First-principles data

Ba6PtS5 (C2/m, no. 12), neutral sulfur monovacancy (site 3 of 3), pure-element reservoirs, 36-atom supercell / DFT (PBEsol) / E_f 4.5 eV
CuO6Pd3 (Cmmm, no. 65), neutral copper antisite on the palladium site (4-fold site), pure-element reservoirs, 30-atom supercell / DFT (PBEsol) / E_f 0.0 eV
Sr2Bi3 (Pnna), neutral O interstitial, 40-atom cell, Bi-rich / DFT (PBEsol) / E_f -2.6 eV
HfRh2Al5 (I4/mmm), neutral Rh vacancy, 40-atom cell, from the pure elements / DFT (PBEsol) / E_f 2.1 eV
Y2Rh3PdIn2 (P3m1), neutral Pd-on-Rh antisite (next to 3 In, 1 Pd, 3 Rh and 4 Y), 32-atom cell, from the pure elements / PET-MAD-S 1.6 (machine-learned potential) / E_f -0.5 eV
Sn3Ge3Si10 (Cm), neutral Sn vacancy (next to 1 Ge and 3 Si), 32-atom cell, from the pure elements / SevenNet-l3i5 (machine-learned potential) / E_f 2.1 eV
MgS3Zn2 (I-4m2, no. 119), neutral sulfur self-interstitial, pure-element reservoirs, 30-atom supercell / DFT (PBEsol) / E_f 1.2 eV
In2Al2P3As (Cm), neutral Al vacancy (next to 4 P), 32-atom cell, from the pure elements / PET-OMAD-S (machine-learned potential) / E_f 4.5 eV
CuMg5Zn4 (P4/mmm, no. 123), neutral oxygen at an interstitial site, pure-element reservoirs, 40-atom supercell / DFT-LDA (remark: doubtful: it includes the strain energy of another functional's geometry) / E_f -3.4 eV
BaGa3Si (I4mm, no. 107), neutral silicon monovacancy, pure-element reservoirs, 45-atom supercell / HSE06 hybrid DFT (remark: doubtful: it includes the strain energy of another functional's geometry) / E_f 1.2 eV
GaInLaY (P4mm, no. 99), neutral indium antisite on the lanthanum site, pure-element reservoirs, 32-atom supercell / r2SCAN+D3(BJ)-ATM+SOC (remark: doubtful: it includes the strain energy of another functional's geometry) / E_f 0.8 eV
Ag4Au5Zn4 (P-1, no. 2), neutral gold self-interstitial, pure-element reservoirs, 26-atom supercell / HSE06 hybrid DFT (remark: doubtful: it includes the strain energy of another functional's geometry) / E_f 1.4 eV
Be2ZnTe3 (Cc), neutral Be-on-Zn antisite, 36-atom cell, from the pure elements / MACE-MPA-0 (machine-learned potential) / E_f 0.3 eV
ordered Zr0.75Ti0.25S2, neutral sulfur monovacancy (next to 3 Zr) in a sheet, pure-element reservoirs, 36-atom supercell / r2SCAN+D3(BJ)-ATM (remark: doubtful: it includes the strain energy of another functional's geometry) / E_f 3.3 eV
AlCuNiZn (P4mm, no. 99), neutral copper antisite on the zinc site, pure-element reservoirs, 32-atom supercell / PET-OMAD-S (machine-learned potential) / E_f 0.3 eV
ordered Ge0.875Si0.125 (P-4m2, no. 115), neutral silicon self-interstitial, 32-atom host supercell, Si-rich regime / DFT (PBEsol) (remark: doubtful) / E_f 3.3 eV
PdPtSi (P4/nmm, no. 129), neutral palladium antisite on the silicon site, pure-element reservoirs, 24-atom supercell / MACE-MPA-0 (machine-learned potential) / E_f 2.2 eV
AsIn3N2 (Cm, no. 8), neutral arsenic monovacancy (site 1 of 2), pure-element reservoirs, 36-atom supercell / rMS-RPBEl (remark: doubtful: it includes the strain energy of another functional's geometry) / E_f 0.8 eV
L10 CoNi, neutral oxygen at an interstitial site, 32-atom host supercell, Co-rich regime / N12 (remark: doubtful: it includes the strain energy of another functional's geometry) / E_f 0.1 eV
CoLaSrY2 (P4/mmm, no. 123), neutral yttrium antisite on the strontium site, pure-element reservoirs, 30-atom supercell / DFT (PBEsol) / E_f 0.1 eV
CaCuPtO4 (Imma), neutral Cu vacancy, 28-atom cell, from the pure elements / SevenNet-0 (machine-learned potential) (remark: doubtful: it relaxed to a cell whose proportions differ from the given one's by over 8%) / E_f 1.1 eV
Ba2Pt3Ga (Pmm2), neutral Pt vacancy (next to 3 Pt), 24-atom cell, from the pure elements / HSE06 hybrid DFT (remark: doubtful: it includes the strain energy of another functional's geometry) / E_f 0.9 eV
AlAs2Ga2N (Cm, no. 8), neutral arsenic monovacancy (next to 1 Al and 3 Ga), pure-element reservoirs, 36-atom supercell / r2SCAN+D4 / E_f 3.2 eV
NbPtRhRu (Pmmm, no. 47), neutral ruthenium monovacancy, pure-element reservoirs, 32-atom supercell / r2SCAN meta-GGA / E_f 1.8 eV